According to r²SCAN+rVV10, trigonal RhSeF (P3m1) (at a temperature of 600 K) has a lattice thermal conductivity (κ_l) along [100] of 12 W/m·K, a κ_L along b of 12 W/m·K and a lattice part of the thermal conductivity along c of 1.4 W/m·K.
According to r²SCAN, BaCa2Ti2H14 (I4/mmm) (at 600 K) has a lattice thermal conductivity (k_L) of 3.7 W/m·K, an isotopically pure κ_ph of 3.7 W/m·K, a phonon thermal conductivity for a grain size of 100 nm of 2.8 W/m·K, a thermal diffusivity α (lattice only) of 1.2 mm²/s, a volumetric heat capacity at constant volume of 3.04 MJ/(m³ K) and an anharmonic phonon linewidth as a percentage of phonon frequency (weighted by heat capacity) of 4.3.
According to r²SCAN, Be2Si2AsP3 (C2) has a maximum longitudinal piezoelectric stress coefficient of 0.22 C/m², a largest longitudinal piezoelectric modulus d of 1.2 pC/N, a maximum shear piezoelectric coefficient d of 2.0 pC/N, a hydrostatic d coefficient magnitude of 0.3 pC/N, an effective g_33 along the optimum direction of 13.4 mV m/N and a square of the maximum thickness-mode electromechanical coupling factor of 0.3 %.
At the r²SCAN+rVV10 level, trigonal AlSiAsSe (P3m1) (at a temperature of 300 K) shows a median group velocity v_g of the heat carriers in the most thermally resistive direction of 1.3 km/s and a τ_median of heat carriers along the axis of smallest κ of 77 ps.